Calculated properties

adsorbed BHCl2 on Co(0001) by optB88-vdW//rev-vdW-DF2 (remark: the same calculation in rev-vdW-DF2 missed its lab check) => adsorption energy (negative if bound) -1.55 eV, formation energy (against HCl(g), BH3(g) and H2(g)) -3.34 eV
AlN (10-10) face with all top aluminum sites singly occupied by NH2 and all top nitrogen sites singly occupied by hydrogen, surface N atom (bonded to H and Al, and to Al of the adsorbate; accepting an H bond from N; 0.2 Å below the adsorbate-free surface's top heavy atom) beside the adsorbed product of the step N-H* + N-AlMe2* → (N)2AlMe* + CH4 (earlier: AlMe3 monomer binds at N-H and loses Me as CH4), θ = 1.08 nm⁻² by r²SCAN ΔSCF on r²SCAN+rVV10 geometries (remark: its lab check passed, but had no case like this; the product may have lower forms) => core-level N 1s binding energy (from the vacuum level of the adsorbate-free surface, calibrated to one measured line) 400.75 eV, core-level N 1s binding-energy shift (relative to the substrate's own line) -0.12 eV, initial-state part of the N 1s shift (relative to the substrate's own line) -0.52 eV, final-state (screening) part of the N 1s shift (relative to the substrate's own line) 0.40 eV
Si40O40N18C10H14 model of amorphous SiOCN with 11 at.% hydrogen, reaction Si-N + NH3 → Si-NH2 + H-N of one molecule with one Si-N bond, at one 1.75 Å bond picked for a low transition state and for a low product, with the attacked Si bonded to 2 O and 2 N, and the leaving N to 3 Si at angles of 125° and 126° to the bond by r²SCAN on r²SCAN+rVV10 geometries (remark: barely checked against measurements; the glass is a bond-switching model; probably about 0.2 eV too low, to judge by coupled cluster on molecules) => transition-state energy (relative to the free gas and the empty glass) 0.68 eV, activation barrier (from the molecule's lowest state beside the bond) 1.12 eV
pair of neutral V and W atoms in vacuum, lowest state found, impact parameter b = 0, vs. Ecm by scalar-relativistic r²SCAN (remark: not checked against measurements) => distance of closest approach (at 300 eV) 0.835 Å, distance of closest approach (at 1000 eV) 0.625 Å, distance of closest approach (at 3000 eV) 0.4497 Å
surface-bound NH on the mixed Al/Ni-terminated (110) plane of NiAl, supercell area of 0.94 nm² by r²SCAN+rVV10//rev-vdW-DF2 (remark: not checked against measurements; lies above a mixture of thinner and denser layers in rev-vdW-DF2) => mean formation energy per adsorbate (4.3 per nm², against NH3(g) and H2(g)) -0.46 eV
amorphous In-Ga-Zn oxide (In:Ga:Zn = 1:1:4), Zn atom (bonded to 5 O; to 4 O without the defect; 2.74 Å from the defect) at interstitial H (charge +1; as a hydroxyl; nearest metals Zn at 2.3 Å, Zn at 2.4 Å, Zn at 2.4 Å, Zn at 2.6 Å and Zn at 2.7 Å) by HSE06 on r²SCAN geometries (remark: such values missed their lab check; a learned potential made the glass; includes a lasting rearrangement of the glass) => quadrupole coupling C_Q of ⁶⁷Zn 22.7 MHz
Te-alloyed polar Pca2₁ ZrO2 with Te on 12.5% of cation sites, zero pressure, one Zr28Te4O64 SQS by r²SCAN+rVV10 => effective coordination number of Te 4.5, mean bond length of Te 2.058 Å, effective coordination number of Zr 6.7, mean bond length of Zr 2.150 Å, effective coordination number of O 3.3, mean bond length of O 2.140 Å
clean Ge(001)-2×1, reaction PH3(g) → PH2* + H* (dissociative adsorption; PH2 goes to the Si atom and H to the Ge atom) at the two atoms of one dimer (bare Ge and bare Si), 2.56 nm² cell by rev-vdW-DF2//r²SCAN+rVV10 (remark: r2SCAN+rVV10 missed its lab check on barriers) => activation barrier (from the adsorbed state) 0.81 eV, transition-state energy (relative to the separated reactants) -0.20 eV, reverse barrier 1.30 eV
gaseous IrF(NH2)⁻, triplet, anion of: amidofluoroiridium by ωB97M-V//ωB97X-D3(BJ) (remark: the singlet is spin-contaminated, so the true gap may differ much) => electronic energy of the singlet relative to the triplet 0.21 eV
the aqueous cleavage of the Si-O bond of Si(OH)3-OSi(OH)3 (a cluster model of SiO2) by water (helped by H3PO4), 3 further explicit waters, etchant at 1 mol/L, associative path by ωB97M-V/SMD//B3LYP-D4 (remark: this method missed its lab check; a lower path may exist) => gas-phase electronic part of the Gibbs energy barrier at 25 °C -34.6 kJ/mol, continuum solvation part of the Gibbs energy barrier at 25 °C 55.1 kJ/mol, zero-point part of the Gibbs energy barrier at 25 °C 6.6 kJ/mol, thermal enthalpy part of the Gibbs energy barrier at 25 °C -5.7 kJ/mol, entropic (-TΔS) part of the Gibbs energy barrier at 25 °C 69.5 kJ/mol
hydroxylated alpha-phase Al2O3 (0001) with 15.3 × 10¹⁴ bridging OH groups per cm², intact adsorbed AlEt3, θ = 0.73 nm⁻² by r²SCAN on r²SCAN+rVV10 geometries => shift of the vacuum level by the adsorbate (relative to the adsorbate-free surface) 0.77 eV
NH3-facilitated reaction of water with Si(SiH3)2(OH)-SiH3 (a silicon cluster model) that breaks the Si–Si bond in aqueous solution, plus 3 explicit H2O, etchant conc. 1 M, proceeding associatively by r²SCAN-D4/SMD//B3LYP-D4 (remark: this method missed its lab check; rough, as its top isn't a saddle) => Gibbs energy barrier at 25 °C (largest rise from the reactants or any minimum reached first) 80.4 kJ/mol, log10 of the Eyring rate per bond in s⁻¹ (25 °C, 1 mol/L of etchant) -1.3
pristine GaN (10-10) facet, surface Ga atom (bonded to 3 N, and to In of the adsorbate; 0.1 Å above the adsorbate-free surface's top heavy atom) beside reacted InMe3 (split into CH3In (on Ga and N), CH3 (on N) and CH3 (on Ga)), θ = 1.01 nm⁻² by HSE06 ΔSCF on r²SCAN+rVV10 geometries (remark: its lab check passed, but had no case like this; its calibration, in a metal, may not carry over; other products may be lower) => core-level Ga 2p3/2 binding energy (from the vacuum level of the adsorbate-free surface, calibrated to one measured line) 1121.77 eV
amorphous InGaZnO4, Zn atom (bonded to 4 O at 1.89 to 2.06 Å) (the higher in coupling of 2 such), defect-free, quenched sample 4 by LAK on r²SCAN geometries (remark: such values missed their lab check; a learned potential made the glass) => quadrupole coupling C_Q of ⁶⁷Zn -17.9 MHz
pristine anatase TiO2(101), ordered monolayer of the phosphonic acid C12H11O3P (R-PO(OH)2 → RPO3H* + H*, R = biphenyl-4-yl, H* on a surface anion) by rev-vdW-DF2 (remark: not checked against measurements; a small difference, which magnifies errors) => reaction energy per added molecule (on going from 2.58 to 3.45 per nm², negative if favourable) -3.1 eV
a free-standing (-101) film of 8 cation layers cut from monoclinic (P21/c) ZrO2, at -1.5% biaxial strain, bare by one-shot HSE06 on r²SCAN+rVV10 orbitals and geometries (remark: not checked against measurements; the k-mesh can miss a band edge) => ionisation energy (mean of both faces) 7.34 eV, electron affinity (mean of both faces) 2.09 eV, calculated band gap (counting any surface states) 5.24 eV
(0001) surface of β-Si3N4 terminated by NH2 (6.0 nm⁻²) and NH (6.0 nm⁻²), etch step (*N)2(*NH)Si(SH) + H2O(g) → (*N)2(*NH)Si(OH) + H2S(g) (H2O replacing SH), cell area 1.50 nm² by HSE06-D3(BJ)//r²SCAN+rVV10 with a CCSD(T) cluster correction (remark: r2SCAN+rVV10 missed its lab check on barriers; a higher saddle may lie on the way) => activation barrier (from the adsorbed state) 1.96 eV, transition-state energy (relative to the separated reactants) 1.59 eV, reverse barrier (from the adsorbed products) 2.59 eV
vacuum-separated HfO2 (101) slab containing 6 cation planes and constructed from the tetragonal structure (space group P42/nmc), indexed on a 3.6 × 3.6 × 5.2 Å cell, bare, doped with 2 N for O and 1 O vacancy per 45 Å² cell, dopants in the middle layers by r²SCAN+rVV10 (remark: not checked against measurements; the doped film is only metastable) => mean number of cations bound to N 4, mean bond length of N 2.190 Å, mean Bader charge of N -1.74 e, shortest distance from N to N 3.40 Å, shortest distance from N to O vacancy 2.34 Å, mean change in the bond vectors far from the dopants 0.08 Å
NH4⁺-assisted cleavage by F⁻ of the Si–O bond in a Si(OH)F2-OSiH3 cluster representing SiO2 in water, 3 additional explicit water molecules, 1 M preassociated etchant, associative pathway by ωB97M-V/SMD//B3LYP-D4 (remark: this method missed its lab check; the vibrations don't confirm a saddle) => Gibbs energy of the fourth transition state relative to the separated reactants (Si-O breaks, 25 °C) 30.1 kJ/mol
Si adatom layer on Si-terminated Mo3Si(110), supercell area of 1.35 nm² by rev-vdW-DF2 (remark: at best metastable in rev-vdW-DF2) => work function (20.7 per nm²) 4.52 eV, mean Bader charge per adsorbate (20.7 per nm²) -0.04 e
hexagonal La2O3 [P-3m1], interstitial H next to interstitial O, charge 0, spin 1/2, about Cs symmetry, nucleus: H with 1 O at 1.00 Å and 3 La at 2.70 to 2.81 Å, part of the defect, 3.08 Å from the atom with the most spin by r²SCAN on HSE06 geometries (remark: this charge is never the stable one) => isotropic ¹H hyperfine coupling a -7.87 MHz, axial ¹H hyperfine coupling b (A∥ = a + 2b) 14.0 MHz, net spin on the atom (in its Voronoi cell) 0.013 electrons
the reaction acac* → CH3CCHC(CH3)O* + O* on Co/Si-terminated CoSi(100), acac: acetylacetonate by RPBE//rev-vdW-DF2 (remark: not checked against measurements) => reaction energy (each species adsorbed separately) 0.26 eV
diamond cubic Si [No. 227], Si_i–Ge_Si, charge +1, spin 1/2, about Cs symmetry, nucleus: Si with 4 Si at 2.35 to 2.38 Å, 3.06 Å from the atom with the most spin, mean of 2 alike by r²SCAN on HSE06 geometries (remark: this charge is never the stable one; the isotropic part lacks core polarization) => isotropic ²⁹Si hyperfine coupling a -17.2 MHz, axial ²⁹Si hyperfine coupling b (A∥ = a + 2b) -1.63 MHz
bare NiSi (010) substrate (Pnma axes, b < a, c), surface Ni atom (bonded to 5 Si; 0.1 Å below the surface's top heavy atom; one of 4 alike) by r²SCAN+rVV10 (remark: the thin slab distorts; the surface is metastable, as it has a lower form) => shortest bond length Ni-Si 2.27 Å, longest bond length Ni-Si 2.62 Å
α-quartz SiO2 [P3221], Cd on Si's site, in its lowest form at each charge by HSEsol (remark: not checked against measurements) => transition level above valence band (-1/-2) 3.05 eV, pressure coefficient of the transition level's height above the valence band (-1/-2) -15 meV/GPa, pressure coefficient of the transition level's depth below the conduction band (-1/-2) 119 meV/GPa
interstitial H2 in amorphous In-Zn-O (In:Zn = 1:3), average over void-adjacent sites, EF = EC, referenced to gas-phase H2 by HISS (remark: a learned potential made the glass; not checked against measurements) => formation energy (charge 0, where H2 stays whole) 0.37 eV
bare Ru(0001) surface, reaction TiCl4 → TiCl3* + Cl* at a full inhibitor layer of acetic acid (bound by AcOH → C2H3O2* + ½ H2; 7.6 per nm²), A = 1.57 nm², P = 10 Pa by transition-state theory on optB88-vdW//r²SCAN+rVV10 (remark: not checked against measurements; the adsorbed precursor is ionized, so this holds only at about one per cell; the inhibitors move aside, over an unknown barrier; with estimated vibrations) => log10 of the rate constant of the reaction from the adsorbed state in s⁻¹ (250 °C) -10.6
1T-HfS2 [P-3m1], interstitial Cl, with the pure elements as reservoirs by HSE (remark: a lower state may be missing; the guest may have taken a host atom's site; not checked against measurements) => formation energy with Fermi level in mid gap 1.00 eV, most stable charge with Fermi level in mid gap 1 e, formation energy with Fermi level at valence band top (charge +1) 0.09 eV
the gas-phase dissociative electron attachment e⁻ + BH(OMe)2 → B(OMe)2⁻ + H by CCSD(T)//ωB97X-D3(BJ) (remark: not checked against measurements) => thermochemical threshold energy at 0 K 4.06 eV
gas-phase reaction BiH2(iPr) → BiH + C3H8 by ωB97M-V//PBE0-D3(BJ) (remark: not checked against measurements; the products need a change of spin) => activation enthalpy at 298 K (one step) 144.6 kJ/mol, Gibbs energy of activation at 298 K and 1 bar (one step) 144 kJ/mol, Gibbs energy of activation at 500 K and 1 bar (one step) 144 kJ/mol, Gibbs energy of activation at 700 K and 1 bar (one step) 144 kJ/mol
tetragonal (P42/nmc) HfO2 with La on 6.25% of the cation sites and compensating vacancies on 1.56% of the O sites, stress-free, one quasi-random Hf30La2O63 cell by HSE (remark: not checked against measurements; the tetragonal cell is distorted, and is tetragonal only on average) => calculated band gap (counting any defect levels) 5.92 eV
gas-phase reaction ZnMe(O2CH) → ZnHMe + CO2 by ωB97M(2)//PBE0-D3(BJ) (remark: not checked against measurements) => reaction enthalpy at 298 K 70.6 kJ/mol